Calculations on a C atom (bonded to 4 Si at 1.85 to 1.94 Å; 2.9 Å from the defect's centre; 0.7 Å into the 4H-SiC from the interface) at an O vacancy (charge 0; 2.2 Å into the amorphous SiO2 from the interface) in a stack of SiO2 film on (11-20)-oriented 4H-SiC with HSE06 ΔSCF (remark: atoms' shifts narrowly missed their lab check; one small model of the interface) yield a ΔE_B(C 1s) relative to the same atom in the defect-free system of -0.01 eV. With optB88-vdW on rev-vdW-DF2 geometries, we obtain for an ordered monolayer of the alcohol C8H18O (R-OH → RO* + H*, R = octyl, H* on a surface anion) on bare rutile SnO2(110) (4.66 molecules per nm², 2 per cell) (remark: this kind of calculation missed its lab check; sensitive to the slab's thickness; such changes were mostly too negative; protons moved, so the layer isn't quite the equation's product) a coating-induced vacuum level shift without band bending of -2.01 eV. With r2SCAN + harmonic transition-state theory, we obtain for a near-interfacial O vacancy in the Al2O3/InAs(001) heterostructure (In-terminated substrate) (0.4 Å into the amorphous Al2O3 from interface 1, the upper cation-terminated (001) face of InAs against Al2O3, total charge +1, reaction: H in the O vacancy → the vacancy + H on a nearby anion) (remark: one path at one site in one model; an end point may not be fully relaxed; may include a change elsewhere in the stack; only H's modes are counted; no tunnelling; not checked against measurements) a H/D KIE for the forward step at 125 °C of 1.5, a H/D KIE for the forward step at 400 °C of 1.4, a KIE (k_H/k_D) of the reverse reaction at 125 °C of 6.4 and a KIE (k_H/k_D) of the reverse reaction at 400 °C of 3.0. Calculations on the reaction SiH2Cl* → SiH2* + Cl* (decomposition of an adsorbed fragment; the group's Cl moves to a surface Ge atom that is three or more bonds from its site, and its Si atom bonds to a surface Ge atom that is two bonds from its site) at the two atoms of one dimer (Ge-SiH2Cl and Ge-Cl) on otherwise clean Ge(001)-2×1, strained by +1.5% in its plane (2.64 nm² cell) with transition-state theory on RPBE//r2SCAN+rVV10 (remark: r2SCAN+rVV10 missed its lab check on barriers; a state with two lone dangling bonds may have a lower, spin-polarized form; may be too high, as neighbouring dimers tilt alike at a saddle) yield a common logarithm of the reaction rate constant over the barrier (s⁻¹) at T = 300 °C of 1.8, a common logarithm of the reaction rate constant over the barrier (s⁻¹) at T = 400 °C of 3.3 and a common logarithm of the reaction rate constant over the barrier (s⁻¹) at T = 500 °C of 4.4. With r2SCAN ΔSCF on r2SCAN+rVV10 geometries, we obtain for an F atom (in F5Mo; bonded to Mo; F-Mo 1.83 Å) of reacted MoF6 (split into F5MoO (with O from the slab, on Zn) and F (on Zn)) on bare w-ZnO(10-10) (coverage 0.75 per nm²) (remark: not checked against measurements; other products may be lower) an initial-state contribution to the fluorine 1s chemical shift from fluorine bonded to molybdenum in MoF6 vapour of -1.19 eV. Calculations on S_{O} in β-Ga2O3 (C2/m) (on the O site with 3 Ga neighbours at a mean 1.91 Å, net spin 1 μB at charge +1 and 0 μB at charge 0) with DD-r2SCAN (remark: one charge is never the lowest (negative U); such values missed their lab check) yield a vertical emission energy for radiative capture of an electron by the defect in charge state +1 of 2.70 eV and a vertical photoionization energy for electron emission from charge state 0 of 4.81 eV. With HSE06 on r2SCAN geometries, we obtain for ZnO (P63mc) with Mo on 6.25% of the Zn sites (2.6×10²¹ cm⁻³) (periodic array of neutral dopants, at the undoped r2SCAN lattice, site symmetry m, no spin-orbit coupling) (remark: not checked against measurements; another form is close in energy, and other methods may prefer it) a band velocity at E_F normalised to the undoped value after correction for band folding by the dopant array of 0.92, a spectral weight of the unfolded band at the Fermi surface of 84 %, a Mo character of the band at the Fermi surface of 11 % and a pre-doping band weight on the replaced atom at E_F of 2.7 %. With rev-vdW-DF2, we obtain for the reaction Ti(N(CH3)2)4* → Ti(CH3NCH2)(N(CH3)2)3* + H* on Si-terminated C54-TiSi2(111) precovered with 5.5 I per nm² (1.82 nm² cell) (remark: this method missed its lab check on clean surfaces' barriers; the barrier may be too high, as the path starts above the reactants' lowest state; any barrier to entering the layer is left out) a transition-state energy referenced to the vapour-phase reactant of 0.03 eV. With DFT-r2SCAN, we obtain for the V_Ni–S complex in cubic Ni3Si (Pm-3m) (S next to 11 Ni and 1 Si, one Si atom moved from its own site to a site of Ni) a nearest S–Ni separation of 2.22 Å, a nearest S–Si separation of 2.81 Å and a S offset from the closest perfect-lattice Si position (a vacancy) of 0.33 Å. With optB88-vdW on rev-vdW-DF2 geometries, we obtain for an ordered monolayer of the amine C10H6F17N (R-NH2 → RNH2*, R = 1H,1H,2H,2H-perfluorodecyl) on bare (110) surface of RuAl (3.19 molecules per nm², 2 per cell) (remark: not checked against measurements; r2SCAN+rVV10's magnetism here may be an artefact) a grafting energy per molecule from the vapour onto the ungrafted surface (favourable when negative) of -2.25 eV. Calculations on gaseous MgCp(SiH3) (name: (cyclopentadienyl)(silyl)magnesium) with binary-encounter-Bethe (BEB) theory on G0W0 levels//ωB97X-D3(BJ) (remark: not checked against measurements) yield an electron collisional ionisation rate coefficient in a Maxwellian plasma with kT_e = 2 eV of 9.6e-16 m³/s, an electron collisional ionisation rate coefficient in a Maxwellian plasma with kT_e = 3 eV of 6.5e-15 m³/s, an electron collisional ionisation rate coefficient in a Maxwellian plasma with kT_e = 5 eV of 3.6e-14 m³/s and an electron collisional ionisation rate coefficient in a Maxwellian plasma with kT_e = 10 eV of 1.6e-13 m³/s. Calculations on the Si_{Al}-V_{N} associate in wurtzite AlN (P63mc) (net spin 1 μB at charge -1 and 0 μB at charge -2, in a metastable form at charge -2) with HISS + one-dimensional multiphonon theory with HSE06 coupling (remark: one charge is never the lowest (negative U); depends on where the coupling is taken; such values missed their lab check badly, and real capture can be far faster) yield a direct nonradiative multiphonon electron capture cross section at T = 300 K, initial charge state -1 of 9e-20 cm². With optB88-vdW//rev-vdW-DF2, we obtain for NiHCl adsorbed on the (10-11) facet of Ni2Al3 with Al as the terminating layer (remark: the same calculation in rev-vdW-DF2 missed its lab check) a formation energy from bulk Ni and gaseous HCl of -2.78 eV. With r2SCAN+rVV10//rev-vdW-DF2, we obtain for acetylacetonate release AlH2(acac)* → AlH2* + acac* on cobalt (0001) (acac: acetylacetonate) (remark: the same calculation in rev-vdW-DF2 missed its lab check; the path may rise further; only an estimate, as no saddle converged; a reactant or product has no intact minimum) an energy barrier for the surface reaction from the adsorbed initial state of 0.75 eV and a transition-state energy referenced to the vapour-phase reactant of -1.27 eV. With r2SCAN+rVV10//rev-vdW-DF2, we obtain for the reaction Ni(dmap)2* → Ni(CH3N(CH3)CH2C(CH3)O)(dmap)* + H* on Ni/Si-terminated NiSi(111) precovered with 2.6 H per nm² (1.54 nm² cell, dmap: 1-dimethylamino-2-propoxide) (remark: the same calculation in rev-vdW-DF2 missed its lab check on clean surfaces' barriers; the layer rearranges into a higher form than its reference, and a lower one may exist; the clean surface was searched harder than the layer) a transition-state destabilization relative to the clean surface, both energies referenced to the gas (positive = less stable) of 0.70 eV. With PBEsol (partly with r2SCAN force constants) + T-matrix, we obtain for Cu_{C} in β-SiC (charge +2, 1 unpaired electron) (remark: not checked against measurements; the defect's scattering is probably a little low; a charged defect's resonance can depend on the cell's size; leaves out scattering by the defect's spin or reorientation; rough, as its electronic state depends on the k-points; sensitive to a small gap between the defect's levels) a first (lowest) phonon-scattering resonance frequency, from phase shifts, whether sharp or broad of 2.6 THz.